When RuGaAl (I4mm) is calculated with Meep, on r2SCAN, the extinction ratio of the wire-grid polariser at a wavelength of 365 nm is 50.9 dB and the wire-grid transmission for the passed polarisation at 365 nm is 60 %.